Simulation summary

1. Nb₅C₂N₃ (R-3m, #166): DFT (PBE) (remark: doubtful) density of states within about 0.2 eV of the Fermi level 0.405 states/eV per atom
2. Mg-Cd-Pb compound Mg₂CdPb (Pmm2, #25): revPBE (remark: doubtful: the k-mesh, or the interpolation on it, may be too coarse) density of states within about 0.2 eV of the Fermi level 0.352 states/eV per atom, mean Fermi velocity 9.640 10⁵ m/s
3. copper tin fluoride (CuSnF₆) (R-3, #148): r2SCAN meta-GGA density of states within about 0.2 eV of the Fermi level 0.534 states/eV per atom, spin polarisation near the Fermi level -100 %, largest spin moment on one atom 0.813 μB
4. Ta-Mo-Co compound TaMoCo₆ (P4/mmm, #123), under 2.5 GPa pressure: DFT (PBEsol) density of states within about 0.2 eV of the Fermi level 0.925 states/eV per atom